BeF2 (Fd-3m): calculated and measured properties

Cohesive energy
- measured: 359.4 kcal/mol, or 5.195 eV per atom (β-cristobalite)
- calculated, r²SCAN+rVV10: 5.37 eV/atom
- calculated, r2SCAN: 5.33 eV/atom

Formation energy
- measured: -242 kcal/mol, or -3.5 eV/atom (formation enthalpy, β-cristobalite type, 298 K)
- calculated, r2SCAN: -3.481 eV/atom
- calculated, HSE06: -3.412 eV/atom
- calculated, r²SCAN+rVV10: -3.485 eV/atom